{"compound": "NiGaPb2O6", "space_group": "R3", "method": "PBEsol+SOC", "magnetic moment [μB/atom]": 0.21}